Computed values

1. pristine Cu(111), surface Cu atom (bonded to 9 Cu, and to Cl and Hf of the adsorbate; 0.1 Å above the adsorbate-free surface's top heavy atom; one of 3 alike) beside intact adsorbed HfCl4, surface coverage 1.14 nm⁻²: RPBE ΔSCF on r2SCAN+rVV10 geometries (remark: its lab check passed, but had no case like this) EB(Cu 2p3/2) (EF = 0, calibrated to one experimental line) 932.62 eV, Cu 2p3/2 core-level shift with respect to the substrate line -0.19 eV